Computed values

With HSE06 hybrid DFT, we obtain for ordered Sr2AgHg0.5Cd1.5V3O12 (P1) a computed smallest direct gap of 3.56 eV.
Calculations on zinc blende gallium antimonide (331) (F-43m) with r2SCAN+rVV10 (remark: may be polar) yield a surface formation energy of 0.85 J m-2.
Calculations on ordered Sn0.5Ge0.5Te (R-3m) with r2SCAN meta-GGA yield an E_f of -0.12 eV atom⁻¹.
Calculations on PbBi8Sb4As3 (R3m) with r2SCAN+rVV10 yield a net magnetic moment μ of 0.00 μB per atom.
With r2SCAN meta-GGA, we obtain for AcGaN2 (P21/c) a bulk modulus K of 108 GPa.
With HSE06 hybrid DFT, we obtain for LaBiO2Se (I41/amd) a computed smallest direct gap of 2.82 eV and a mass density of 7.89 g/cm^3.
Calculations on RbVCl6 (20-3) (C2/c) with r2SCAN+rVV10 (remark: perhaps lowered by a distortion) yield a surface formation energy of 0.23 J m-2.
With r2SCAN+U, we obtain for MgNiPt2O6 (R3) (remark: the magnetic order is undecided) a maximum atomic magnetic moment μ_max of 1.66 Bohr magnetons, a μ0M of 0.22 T and a FM stabilisation energy against the most favourable competing order of 0.0 meV per magnetic atom.